{"compound": "Ba2CoAuN", "space_group": "P4/mmm", "method": "DFT-LDA", "density of states within about 0.2 eV of the Fermi level [states/eV per atom]": 0.428}
{"compound": "RbHS", "space_group": "P2_1/m", "method": "AFQMC", "cohesive energy [eV/atom]": 2.992}
{"compound": "ScInAl2N4", "space_group": "C2/m", "method": "DFT (PBEsol)", "remark": "without LO-TO splitting", "highest zone-center phonon frequency [cm-1]": 652}
{"compound": "HfS", "space_group": "F-43m", "method": "DFT (PBEsol)", "density of states within about 0.2 eV of the Fermi level [states/eV per atom]": 1.179, "mean Fermi velocity [10⁵ m/s]": 3.263, "energy relative to the P-6m2 structure [meV/atom]": 854.4}
{"compound": "ZrGaSi", "space_group": "P-6m2", "method": "OFR2", "formation energy [eV/atom]": -0.36}
{"compound": "Pd2CuIn", "space_group": "I4/mmm", "method": "r2SCAN meta-GGA", "formation energy [eV/atom]": -0.45}
{"compound": "Na2PbGeTe3Se", "space_group": "Cm", "method": "DFT (PBEsol)", "longitudinal speed of sound in a polycrystal [km/s]": 2.361, "transverse speed of sound in a polycrystal [km/s]": 1.022, "elastic Debye temperature [K]": 112.3}
{"compound": "ordered MgSe0.5Te0.5", "space_group": "R-3m", "method": "SOGGA11", "lowest optical phonon at the zone centre (negative if imaginary) [cm⁻¹]": 88.64, "mean electronic relative permittivity": 7.263, "long-wavelength refractive index (mean over directions)": 2.695}
{"compound": "Mg3ZnO4", "space_group": "P4/mmm", "system": "-1.5% uniaxial strain along [100]", "method": "DFT-LDA", "volume [Å³/atom]": 9.0}
{"compound": "MgMnNi4Au2N2", "space_group": "I4/mmm", "system": "(100) biaxial strain, ε = -1%", "method": "DFT (PBEsol)", "remark": "not the ground state", "lowest optical phonon at the zone centre (negative if imaginary) [cm⁻¹]": 59.23}
{"compound": "CdPb2SnTe4", "space_group": "P2/m", "method": "DFT (PBEsol)", "lowest optical phonon at the zone centre (negative if imaginary) [cm⁻¹]": 24.47}
{"compound": "Ag2AsS3", "space_group": "Imm2", "system": "-4.5% biaxial strain parallel to (100), zero out-of-plane strain", "method": "PET-OMat-S (machine-learned potential)", "energy relative to the unstrained cell [meV/atom]": 28.85, "mean in-plane stress, positive in tension [GPa]": -4.876}
{"compound": "LaNi2Si", "space_group": "R-3m", "method": "PBEsol+DMFT", "largest lasting moment of a d shell in the paramagnet [μB]": 0.052, "largest instantaneous moment of a d shell [μB]": 0.989, "mass enhancement of the quasiparticles": 1.170}
{"compound": "TiNi6Cd", "space_group": "P4/mmm", "method": "r2SCAN+rVV10", "calculated band gap [eV]": 0.00}
{"compound": "SiC", "space_group": "Imm2", "system": "at 2 GPa", "experiment": "SiC (cubic, F-43m) at ambient pressure: smallest direct gap 6.0 eV (300 K)", "method": "B3LYP", "calculated smallest direct gap [eV]": 3.181}
{"compound": "HfRu2P2", "space_group": "I4/mmm", "method": "rSCAN", "formation energy [eV/atom]": -0.85}